DFT results

La3Ni (Pnma) / PBE / crystallographic density D<sub>x</sub>: 6.50 g/cc / decomposition energy ΔE<sub>d</sub> (compound minus competing phases): 2 meV/atom / cohesive energy (E<sub>coh</sub>): 4.55 eV/atom / electronic DOS g(E<sub>F</sub>): 1.16 per eV per atom
BaAl<sub>2</sub>Si<sub>2</sub> (I4/mmm, #139) / PBE / crystallographic density D<sub>x</sub>: 3.64 g/cc / decomposition energy ΔE<sub>d</sub> (compound minus competing phases): 10 meV/atom / cohesive energy (E<sub>coh</sub>): 3.88 eV/atom / electronic DOS g(E<sub>F</sub>): 0.21 per eV per atom